Simulation summary

Cd<sub>3</sub>S<sub>3</sub>TeZn (No. 156) (+1% uniaxial deformation along [11-20]) was studied in r²SCAN, where its average volume per atom equals 26.2 Å³/atom. As<sub>2</sub>Ca<sub>2</sub>CsRb (No. 99) was studied in GGA-PBEsol, where its ΔE<sub>f</sub> equals -0.86 eV per atom. Within PET-OMat-S+D3(BJ) (machine-learned potential), Ta3NbO10 (Cm) (-0.8% biaxial strain in the (001) plane) is found to have an average volume per atom of 13.9 Å³/atom. C<sub>6</sub>H<sub>8</sub>S<sub>4</sub> (No. 1) (pressure: 4 GPa) was studied in HSE06+D3(BJ) (remark: doubtful), where its harmonic mean of the directional hole effective masses equals 2.255 m₀.